Simulation summary

Within r²SCAN+rVV10, Rb3NbPo2Se2 (Fmm2) is found to have a mean atomic volume of 40 A^3/atom. Within DFT-r2SCAN, AcPd4Al (Cmmm) is found to have a mean atomic volume of 19 A^3/atom. Within r²SCAN+U, PbFeMo2O8 (C2/m, No. 12) is found to have a mean atomic volume of 16 A^3/atom. Within DFT-r2SCAN, Y2PtCu3Ge4 (P-4m2, No. 115) is found to have a mean atomic volume of 17 A^3/atom.